First-principles data

[r2SCAN] Be17Zr2 intermetallic in #166, substitutional titanium impurity at the zirconium site, 1 of 4 replaced: density of states N(E) averaged over approximately E_F ± 0.4 eV = 0.162 states/eV per atom
[PBEsol] Y4Rh2Au intermetallic in #166: density of states N(E) averaged over approximately E_F ± 0.2 eV = 0.671 states/eV per atom, Hill shear modulus = 30.33 GPa, modulus of elasticity (Hill average) = 81.82 GPa, C11 = 126.5 GPa, C12 = 75.60 GPa, C13 = 71.36 GPa
[HSE06] beryllium cadmium sulfide BeCd4S5 in #82, substitutional selenium impurity at the sulfur site (next to 4 Cd), 1 of 15 replaced: calculated largest eigenvalue gap in the neighborhood of the Fermi level = 2.545 eV, calculated occupied-unoccupied gap = 2.545 eV
[PBEsol] SrEuCa12 intermetallic in #148: theoretical density = 2.096 g/cm^3, mean NN distance = 3.727 Å, unit cell dimension a = 16.24 Å, lattice constant c = 7.501 Å, average distance from Eu to its 8 nearest neighbors = 3.748 Å, average distance from Sr to its 8 nearest neighbors = 3.796 Å